First-principles data

Formula  Case  Method  Remark  Result
bare GaN(10-10)  etch step PF3(g) → F (on 1 Ga) + PF2 (on 1 Ga and 1 N) (PF3 breaking its P-F bond), 0.99 nm² cell  r2SCAN+rVV10  the saddle covers only a later part of the step; charges from the smooth valence density  Bader charge of the reacting Ga atom at the transition state 1.59 e; Bader charge of the reacting N atom at the transition state -1.84 e; Bader charge of the reacting P atom at the transition state 2.90 e; Bader charge of the reacting F atom at the transition state -0.81 e
α-cristobalite SiO2(101) with 4.9 single silanols per nm²  reaction O-GaEt2* + H2O + H2O → O-GaEt(OH)* + C2H6 + H2O (co-reactant's ligand exchange; following O-H* + GaEt3 → O-GaEt2* + C2H6; the grafted Ga is bonded to one O and one OH of the surface), 1.63 nm² cell  r2SCAN+rVV10  -  Bader charge of the reacting Ga atom at the transition state 1.62 e; Bader charge of the reacting C atom at the transition state -0.48 e
fluorine-passivated β-Ga2O3(010) with 11.6 fluorine atoms per nm²  ligand transfer F* + SiCl4 → Cl* + SiFCl3, which hands Cl to a top Ga atom (originally bonded to 3 F and 2 O), A = 1.37 nm² per surface cell  r2SCAN+rVV10  the surface is metastable, as it has a lower form  Bader charge of the reacting Ga atom at the transition state 2.04 e; Bader charge of the reacting F atom at the transition state -0.86 e; Bader charge of the reacting Si atom at the transition state 3.04 e; Bader charge of the reacting Cl atom at the transition state -0.57 e
GaAs(110), with one OH on each top Ga and one H on each top As  etch step *Ga + *OH + HBr(g) → *Ga-Br + H2O(g) (HBr turning OH into H2O), A = 1.35 nm² per surface cell  r2SCAN+rVV10  the saddle covers only a later part of the step; the surface is metastable, as it has a lower form  Bader charge of the reacting Ga atom at the transition state 1.09 e; Bader charge of the reacting O atom at the transition state -1.29 e; Bader charge of the reacting Br atom at the transition state -0.70 e; Bader charge of the reacting H atom at the transition state 0.62 e
clean mixed-dimer GaP(001)-(2×4) surface  reaction PH3(g) → PH2* + H* (dissociative adsorption; PH2 goes to the Ga atom and H to the P atom) at the two atoms of one dimer (bare Ga and bare P), lateral cell area of 2.36 nm²  r2SCAN+rVV10  -  Bader charge of the reacting Ga atom at the transition state 0.46 e; Bader charge of the reacting H atom at the transition state 0.04 e
otherwise H-terminated GaN(0001) with one Mg atom substituted at the nearest equivalent top-layer site not bonded to the reaction site  reaction NH3(g) + CH3* → NH2* + CH4(g) (exchange with a surface group; the molecule's H atom bonds to the surface group's C atom, and the rest of the molecule stays on the surface) at a surface Ga atom, H-covered to 0.75 monolayer, next to an H-covered Ga, 1.05 nm² periodic surface cell  r2SCAN+rVV10  other bonds change too; the surface rearranged as it relaxed  Bader charge of the reacting Ga atom at the transition state 1.64 e; Bader charge of the reacting C atom at the transition state -0.44 e; Bader charge of the reacting N atom at the transition state -1.26 e; Bader charge of the reacting H atom at the transition state 0.35 e
amorphous InGaZnO4 with an areal OH density of 6.9 groups/nm²  reaction O-H* + O-Ti(OiPr)3* → (O)2Ti(OiPr)2* + iPrOH (later ligand exchange; following O-H* + Ti(OiPr)4 → O-Ti(OiPr)3* + iPrOH; the grafted Ti is bonded to one O and one OH of the surface), lateral cell area of 1.16 nm²  r2SCAN+rVV10  one patch of a glass that a learned potential made  Bader charge of the reacting Ga atom at the transition state 1.95 e; Bader charge of the reacting H atom at the transition state 0.64 e; Bader charge of the reacting Ti atom at the transition state 2.26 e
clean Al0.25Ga0.75N(10-10) surface  reaction NH3(g) → NH2* + H* (dissociative adsorption; NH2 goes to the Ga atom and H to the N atom) at two bonded surface atoms (bare Ga and bare N), lateral cell area of 1.29 nm²  r2SCAN+rVV10  one random arrangement of the alloy  Bader charge of the reacting Ga atom at the transition state 1.68 e; Bader charge of the reacting H atom at the transition state 0.50 e